First-principles data

crystal & space group & system & functional & remark & result \\
\hline
sinoite (disilicon dinitride oxide) & - & Al–vacancy defect pair (Al$_{Si}$–v$_{N}$), q = 0 & DFT (r2SCAN) & such values missed their lab check & initial-state N 1s binding-energy shift from the perfect crystal (one atom 3.7 Å from the defect's centre, the lower in value of 2 sorts there) 0.15 eV; initial-state N 1s binding-energy shift from the perfect crystal (one atom 3.7 Å from the defect's centre, the higher in value of 2 sorts there) 0.23 eV \\
silicon (100) surface, 2×1 dimer reconstruction, with one hydrogen atom on each dimer atom & - & reaction HfCp2Cl2 → Hf(C5H5)2Cl* + Cl* (opening one of the surface's Si-Si bonds; HfCp2Cl2 = dichlorobis(cyclopentadienyl)hafnium), at a gas pressure of 10 Pa, in a 1.18 nm² simulation cell & transition-state theory on optB88-vdW//r2SCAN+rVV10 & r2SCAN+rVV10 missed its lab check on sticking probabilities; a lower path may exist; the saddle may be that of another motion; with estimated vibrations & log10 of the rate constant of the reaction from the adsorbed state in s⁻¹ (250 °C) -8.3 \\
the reaction CH3C(CH3)CH3* → CH3C(CH2)CH3* + H* on Ru(10-15) & - & - & harmonic transition-state theory on optB88-vdW//rev-vdW-DF2 & the same calculation in rev-vdW-DF2 missed its lab check on barriers & log10 of the forward rate constant in s⁻¹ (200 °C) 12.6; log10 of the forward rate constant in s⁻¹ (300 °C) 12.7; log10 of the forward rate constant in s⁻¹ (400 °C) 12.8; log10 of the backward rate constant in s⁻¹ (300 °C, per site at unit coverages) 5.6 \\
osmium & P6$_3$/mmc & free-standing [10-10] NW (diameter 0.87 nm), 20 atoms per unit cell & DFT (r2SCAN) & magnetic here, unlike the bulk, perhaps spuriously; functionals differ widely on its moments & density of states at the Fermi level 0.921 states/(eV atom) \\
ferroelectric orthorhombic hafnium dioxide & - & missing Hf atom, total spin moment of 0 μB in the 0 charge state and 1 μB in the -1 charge state & DD-r2SCAN & the same atoms are lower as another defect; a lower electronic state was found; such values missed their lab check & vertical emission energy if radiative (electron capture at charge 0) 0.66 eV; vertical photoionization energy (hole release from charge 0) 6.21 eV \\
gas-phase reaction W((CH3)3CN)2(N(CH3)2)2 → WH((CH3)3CN)2(N(CH3)2) + CH3NCH2 & - & - & ωB97M(2)//PBE0-D3(BJ) & the same calculation in ωB97M-V missed its lab check on main-group barriers & activation enthalpy at 298 K (one step) 205.8 kJ/mol \\
oxygen vacancy near the a-ZrO$_2$/a-SiO$_2$ interface & - & 1.5 Å into the amorphous SiO2 from interface 1, total charge +1, reaction: H in the O vacancy → the vacancy + H on a nearby anion & r2SCAN + harmonic transition-state theory & one path at one site in one model; may include a change elsewhere in the stack; only H's modes are counted; no tunnelling; not checked against measurements & kinetic isotope effect on the forward rate, hydrogen over deuterium (at 125 °C) 2.0; kinetic isotope effect on the forward rate, hydrogen over deuterium (at 400 °C) 1.7; kinetic isotope effect on the reverse rate, hydrogen over deuterium (at 125 °C) 3.9; kinetic isotope effect on the reverse rate, hydrogen over deuterium (at 400 °C) 2.4 \\
gaseous RuO2F & - & name: fluorodioxoruthenium & ωB97M-V//ωB97X-D3(BJ) & spin-contaminated & change in the anion's energy on relaxing from the neutral's geometry -0.31 eV \\
amorphous InGaZnO4 of low density (5.53 g/cm³) & - & interstitial H (charge 0; as H on metal; nearest metals Zn at 1.8 Å, In at 2.4 Å, Zn at 2.5 Å, In at 2.9 Å and Ga at 3.2 Å) & HSE06 on r2SCAN geometries & not checked against measurements; a learned potential made the glass; this form is never the stable one in HSE06 & standard deviation of the whole ESR pattern from In, Ga and H hyperfine splittings 22.1 mT; standard deviation of the whole ESR pattern from In, Ga and H hyperfine splittings (without the nucleus that adds most) 12.0 mT; participation ratio of the spin (as a share of a cell of about 170 atoms) 0.026 \\
the reaction SiClOH* → SiOH* + Cl* on Si-terminated Mo3Si(110) & - & - & rev-vdW-DF2 & this method missed its lab check & activation barrier from the adsorbed reactant 0.37 eV \\
SiH$_3$SiH on the Si-terminated IrSi(011) surface (axes b < a < c) & - & - & RPBE//rev-vdW-DF2 & the same calculation in rev-vdW-DF2 missed its lab check; some starts fell apart, so it may be short-lived & formation energy (against SiH4(g) and H2(g)) -0.77 eV \\
titanium aluminide & P4/mmm & F in an interstitial position, most favorable position, F surrounded by 1 Al and 4 Ti atoms & DFT (r2SCAN) & run without spin, though r2SCAN would give the crystal moments; rough, from a coarse k-mesh & relaxation volume 9.2 Å³ \\
gas-phase EI fragmentation RuF2Cl + e⁻ → [RuF2]⁺ + Cl + 2e⁻ & - & - & r2SCAN-D4//ωB97X-D3(BJ) & not checked against measurements & thermochemical threshold energy at 0 K 12.97 eV \\
O-decorated Σ9 (221)[1-10] symmetric tilt grain boundary in fcc Cu & - & interstitial solute, 2.61×10¹⁴ atoms/cm² & r2SCAN + Landauer transport & this method missed its lab check on pure metals' clean boundaries & specific resistance added to the clean boundary's 0.276 fΩ m²; specific resistance 0.524 fΩ m²; mean electron reflection probability 37.4 %; Landauer conductance per area 0.7135 ×10¹⁵ S/m² \\
gaseous CoS2 & - & name: cobalt disulfide & ωB97M-V//ωB97X-D3(BJ) & the quartet is spin-contaminated, so the true gap may differ much; a ground state's spin is unsure & electronic energy of the quartet relative to the sextet 0.03 eV \\
pair of neutral Pd and Bi atoms in vacuum & - & lowest state found, E(AB) − E(A) − E(B) & scalar-relativistic CCSD(T) & not checked against measurements; lacks spin-orbit coupling, which matters here & interaction energy (1.2 Å apart) 138.6 eV; interaction energy (1.3 Å apart) 89.51 eV; interaction energy (1.4 Å apart) 57.12 eV; interaction energy (1.5 Å apart) 36.14 eV; interaction energy (1.6 Å apart) 22.51 eV; interaction energy (1.8 Å apart) 7.595 eV \\
gaseous CuBr⁺ & - & doublet, cation of: copper monobromide & ωB97X-D3(BJ) & - & Hirshfeld charge on the Cu atom 0.72 e; Hirshfeld charge on the Br atom 0.28 e; Hirshfeld spin population on the Cu atom 0.14; Hirshfeld spin population on the Br atom 0.86 \\
Si$_2$H$_6$* dissociation to SiH$_3$SiH$_2$* + H* on Cl/Rh(111) with 4.0 Cl atoms/nm² & - & lateral cell area: 1.01 nm² & harmonic transition-state theory on RPBE//rev-vdW-DF2 & a bond is so stretched that an adsorbate may be little more than its pieces; an adsorbed state may be short-lived; the saddle is mainly another motion than the bond's breaking & log10 of the backward rate constant in s⁻¹ (300 °C, per site at unit coverages) -9.9 \\
h-BN-like Al$_{0.67}$Sc$_{0.33}$N with 8.33% La substitution on the cation sublattice, layers constrained to be planar & - & epitaxial constraint: wurtzite-phase (0001), biaxial strain 0%, single quasirandom configuration, Al$_{28}$Sc$_{16}$La$_4$N$_{48}$ & DFT-PBEsol & the same calculation in HSE06 missed its lab check & computed band gap (counting any defect levels) 1.07 eV \\
gas-phase ion-pair formation e⁻ + HfCl(OMe)2 → HfCl(OMe)⁺ + OCH3⁻ + e⁻ & - & - & ωB97M-V//ωB97X-D3(BJ) & not checked against measurements & thermochemical threshold energy at 0 K 10.40 eV \\
titanium mononitride & Fm-3m & (5 -1 1) face, off-axis (100), non-reconstructed, step termination of second-lowest PBEsol energy at midpoint μ, min. coordination 3 at Ti, N deficiency of 0.5 atoms/period after accounting for bulk and terraces & LDA on rescaled PBEsol geometries & not checked against measurements & surface energy (chemical potentials midway between the pure elements' limits) 2.69 J/m² \\
4H-SiC & P63mc & interstitial Au, net spin 0 μB at charge +1 and 1 μB at charge 0, in a metastable form at charge +1 & DFT (r2SCAN) & one charge is never the lowest (negative U); this method missed its lab check & transition level above valence band (+1/0) 1.51 eV; transition level below conduction band (+1/0) 1.10 eV \\
a-In–Ga–Zn–O with cation ratio In:Ga:Zn = 1:3:2 & - & Zn atom (with a share of the trapped electrons; neighbours O at 1.98, 2.02 and 2.10 Å; nearest metal Ga at 2.47 Å; 1.61 Å from the defect) at an O vacancy holding one H (charge -1; as H on metal; the missing O was bonded to 1 Ga and 3 Zn; nearest metals Ga at 1.6 Å, Zn at 1.6 Å, Ga at 2.0 Å, Ga at 3.2 Å and Ga at 3.3 Å) & HSE06 ΔSCF on r2SCAN geometries & not checked against measurements; a learned potential made the glass; it may ionize in a larger cell; metals trap two of the electrons, and in HSE06 such forms are almost never as stable as charge +1; without the cell's charged background, about 0.2 eV higher per unit of positive charge & core-level Zn 2p binding-energy shift (relative to its element's mean in the defect-free film) -0.61 eV \\
gas-phase electron-impact dissociative ionization ClCO + e⁻ → Cl⁺ + CO + 2e⁻ & - & - & ωB97M-V//ωB97X-D3(BJ) & not checked against measurements & thermochemical threshold energy at 0 K 13.28 eV \\